According to r2SCAN, brittle cleavage along a (100) sheet of Te solutes occupying Cu lattice sites in copper (#225) (3.92 Te per nm² or 1 per 4 primitive cells of the plane, neutral cell, cut between atomic planes 1.79 Å apart) (remark: this method missed its lab check) has a change in relaxed cleavage energy per tellurium atom (energy of segregation from the crystal to the cleaved surface, negative means embrittlement) of -2.71 eV and a relative change in relaxed W_sep vs. the pure crystal of -48.9 %.
According to r2SCAN-D4//ωB97X-D3(BJ), the gas-phase dissociative electron attachment e⁻ + P(NEt2)2(OH) → P(NEt2)(OH) + NEt2⁻ (remark: not checked against measurements) has a thermodynamic threshold energy at 0 K of 2.10 eV.
According to HSE06-D3(BJ)//r2SCAN+rVV10 with a CCSD(T) cluster correction, the etch step (*N)SiF3 + H2O(g) → *NH + SiF3(OH)(g) (H2O breaking the last Si-N back bond; once the site has reacted with 2 HF; the site also has a dative bond to *NH2) on β-Si₃N₄(101̄0) slab capped with 4.5 NH₂/nm² and 4.5 NH/nm² (1.32 nm² cell) (remark: not checked against measurements; the by-product is still bonded) has a final-state energy relative to the separated reactants (products still adsorbed) of -1.08 eV and an energy required to desorb the volatile reaction product of 1.00 eV.
According to HSE06, near-interface N vacancy in HfO₂/GaN(0001) (4.1 Å into the GaN from interface 1, the Ga face, (0001), of GaN against HfO2, at a site bonded to 4 Ga) (remark: one site in one model; a metastable level; this method missed its lab check) has a (+3/+2) charge transition level above the VBM of GaN of 0.63 eV, an E_c − E(+3/+2), GaN of 2.58 eV, an ε(+3/+2) − E_VBM, a-HfO₂ of 1.72 eV, a (+3/+2) charge transition level below the CBM of amorphous HfO₂ of 3.83 eV, a (+2/+1) charge transition level above the VBM of GaN of 0.49 eV and an E_c − E(+2/+1), GaN of 2.72 eV.
At the HSE06 level, a pair made of Ti replacing Mg and a Mg monovacancy in magnesia (charge -1, spin 1/2, about Cs symmetry, nucleus: Ti with 6 O at 1.95 to 2.17 Å, part of the defect and with the most spin) (remark: transition-metal guests' couplings missed their lab check; the orbital term is left out, and may be large) shows a ⁴⁷Ti anisotropic hyperfine coupling b (A∥ = a + 2b) of 17.5 MHz.
According to HSE06, Au in an interstitial position in gallium(III) nitride (charge 0, spin 1/2, about C1 symmetry, nucleus: Ga with 4 N at 1.93 to 1.95 Å, 4.92 Å from the atom with the most spin) (remark: the isotropic part lacks core polarization) has a ⁶⁹Ga principal hyperfine coupling constant (smallest in magnitude) of 84.4 MHz, a gallium-69 hyperfine parameter along the principal axis of second-strongest coupling of 84.5 MHz and a principal value of A(⁶⁹Ga) with the greatest magnitude of 96.9 MHz.
At the harmonic transition-state theory on r2SCAN+rVV10//rev-vdW-DF2 level, the reaction Rh(C2H4)2(Cp)* + H* → Rh(C2H4)2* + CpH* on Rh(111) precovered with 12.7 H per nm² (1.57 nm² cell) (remark: the same calculation in rev-vdW-DF2 missed its lab check on clean surfaces' barriers; the barrier may be too high, as the path starts above the reactants' lowest state; the energy of spin polarization is rev-vdW-DF2's; only an estimate, as no saddle converged; the slab's lower magnetic state isn't used; may be too fast, as any rise to the separated fragments isn't counted) shows a base-10 logarithm of the per-site forward rate constant in s⁻¹ at 200 °C and unit coverages of -10.4, a base-10 logarithm of the per-site forward rate constant in s⁻¹ at 300 °C and unit coverages of -6.3 and a base-10 logarithm of the per-site forward rate constant in s⁻¹ at 400 °C and unit coverages of -3.4.
According to PBEsol, Y/V co-doped orthorhombic Pbcn HfO₂ with 6.25% Y and 6.25% V on the cation sites (stress-free, one quasi-random Hf28Y2V2O64 cell) (remark: not checked against measurements) has a minimum pseudocubic lattice parameter of 4.910 angstrom, an intermediate edge length of the pseudocubic cell of 5.180 angstrom and a longest pseudocubic lattice constant of 5.707 angstrom.
According to HSE06, B on Si's site with added H near the interface of SiO2 on Si(001) (model 2) (2.8 Å into the Si from interface 1) (remark: one site in one model; includes a wider rearrangement of the stack; not checked against measurements) has a binding energy of H relative to a free H atom (positive if bound), charge state -1 before and after binding of 1.53 eV, an energy required to remove H as a free atom with E_F at the top of the Si valence band of 2.51 eV, a binding energy E_b with respect to a free H atom (E_F at Si mid-gap, E_b > 0 if bound) of 1.95 eV and a binding energy E_b with respect to a free H atom (E_F at the Si CBM, E_b > 0 if bound) of 1.53 eV.
At the HSE06 on r2SCAN geometries level, a Ga atom (bonded to 4 O; 3.44 Å from the defect) at an O vacancy holding one H (charge +1; as H on metal; the missing O was bonded to 2 In and 1 Zn; nearest metals In at 2.1 Å, Zn at 2.5 Å, Zn at 2.6 Å, In at 2.7 Å and Zn at 3.2 Å) in amorphous In-Ga-Zn-O (In:Ga:Zn = 2:1:2) (remark: such values missed their lab check; a learned potential made the glass) shows a ⁷¹Ga NMR quadrupolar coupling parameter C_Q of 15.1 MHz.
According to PBEsol, the band of the O-H stretch of hydrogen-bonded OH bonded to Si (the lower in wavenumber of 2 such; one mode per cell) at the reacting site before the step O-H* + (O)2Hf(C5H5)(NMe2)* → (O)3Hf(C5H5)* + HNMe2 (earlier: HfCp(NMe2)3 binds at O-H and loses NMe2 as HNMe2, then the grafted group loses NMe2 as HNMe2 to another O-H) on amorphous SiO2 with 4.1 OH per nm² (1.5 nm² cell) (remark: not checked against measurements; one small patch, and a learned potential made the glass; rough, from few k-points) has an in-plane infrared intensity I_x + I_y per cell of 2200 km/mol.
According to ωB97X-D3(BJ), the protolytic elimination of CH₄ from In(CH₃)₂Cl + HCl to form In(CH₃)Cl₂ in the gas phase has a distance between the In and C atoms of the reacting bond in the first reactant of 2.12 angstrom, a Mayer bond order (MBO) of the reactive In–C bond in the first reactant of 1.06, an In Hirshfeld charge (first reactant) of 0.62 e, a reacting H-Cl bond distance in reactant 2 of 1.28 angstrom and a Mayer bond order of the reacting H-Cl bond in the second reactant of 0.99.